{"compound": "hexagonal vanadium aluminum carbide", "space_group": "P63/mmc, #194", "system": "ruthenium at an interstitial site (Ru_i)", "method": "RPBE on r2SCAN geometries", "remark": "not checked against measurements", "solution energy (against bulk Ru) [eV]": 2.78}
{"compound": "hexagonal zirconium", "space_group": "P63/mmc, #194", "system": "cobalt at an interstitial site (Co_i)", "method": "RPBE on r2SCAN geometries", "remark": "not checked against measurements", "solution energy (against bulk Co) [eV]": 0.69}
{"compound": "hexagonal AlTi2C", "space_group": "P63/mmc, #194", "system": "bound O–vacancy pair, with the vacancy on the Ti site,, O coordinated by 3 Ti, one Al displaced from its lattice site onto the Ti sublattice, vacancy formation energy included, referenced to O2 gas and elemental Ti", "method": "RPBE on rescaled r2SCAN geometries", "remark": "not checked against measurements", "solution energy (without zero-point energy) [eV]": 0.22, "solution energy (with zero-point energy from r2SCAN) [eV]": 0.25}
{"compound": "a-BN with sp² hybridization", "system": "one H2 molecule, energetically preferred site in one glass model, centered 2.85 Å from the nearest atom of the unperturbed network, closest approach H–B at 2.69 Å", "method": "PBE0-D3(BJ) on r2SCAN+rVV10 geometries", "remark": "not checked against measurements; the glass is a bond-switching model; for the intact gas, which may also react with the glass", "solution energy (from the free gas, negative if bound) [eV]": -0.16}
{"compound": "organosilicate glass (SiCOH) with one methyl group to each Si (modelled as Si22C22O33H66)", "system": "one CO2 molecule, at one cell's lowest site, centred 2.37 Å from the nearest atom of the undisturbed glass, closest contact O to H 2.54 Å", "method": "r2SCAN+rVV10", "remark": "not checked against measurements; the glass is a bond-switching model", "solution energy (from the free gas, negative if bound) [eV]": -0.34, "zero-point correction to the solution energy [eV]": 0.02}
{"compound": "Rh interstitial in a-HfO2", "system": "charge +1, Fermi level at the gap centre, ⟨lowest-energy site⟩ averaged over the simulation cells", "method": "r2SCAN", "remark": "not checked against measurements; a learned potential made the glass; the glass settled further in some cells", "solution energy (against bulk Rh) [eV]": 1.71, "solution energy (against a free Rh atom) [eV]": -3.70}
{"compound": "Mo", "space_group": "Im-3m", "system": "interstitial O, most stable site, O next to 6 Mo, O taken from O2 gas", "method": "RPBE on rescaled r2SCAN geometries", "remark": "the same calculation in r2SCAN missed its lab check on heats of solution", "solution energy (without zero-point energy) [eV]": 0.30, "solution energy (with zero-point energy from r2SCAN) [eV]": 0.31}
{"compound": "tetragonal AlTiN2", "space_group": "I41/amd, #141", "system": "tin at the titanium position (Sn_Ti), ordered alloy", "method": "optB86b-vdW on r2SCAN geometries", "remark": "not checked against measurements", "solution energy (against bulk Sn and bulk Ti) [eV]": 6.35}
{"compound": "cubic tantalum monocarbide", "space_group": "Fm-3m, #225", "system": "silicon at the carbon position (Si_C), chemical potentials bounded by the elemental phases or spontaneous vacancy formation, competing compounds not considered", "method": "optB86b-vdW on r2SCAN geometries", "remark": "not checked against measurements", "solution energy (Ta-rich, Si from bulk Si) [eV]": 3.32, "solution energy (C-rich, Si from bulk Si) [eV]": 3.91}
{"compound": "hexagonal AlTa2C", "space_group": "P63/mmc, #194", "system": "ruthenium at the carbon position (Ru_C)", "method": "r2SCAN", "remark": "not checked against measurements", "solution energy (against bulk Ru and diamond) [eV]": 7.20}
{"compound": "additional Sn atom in F-doped silica glass (SiOF) with 7% F", "system": "charge +1, Fermi level at the gap centre, ⟨lowest-energy site⟩ averaged over the simulation cells", "method": "DD-PBE0 on r2SCAN geometries", "remark": "not checked against measurements; the glass is a bond-switching model", "solution energy (against a free Sn atom) [eV]": -1.36}
{"compound": "Nb", "space_group": "Im-3m", "system": "N trapped at a vacancy, N next to 6 Nb, including the vacancy's formation, N taken from NH3 with release of H2", "method": "PBEsol on rescaled r2SCAN geometries", "remark": "not checked against measurements", "solution energy (without zero-point energy) [eV]": 1.07, "solution energy (with zero-point energy from r2SCAN) [eV]": 0.66}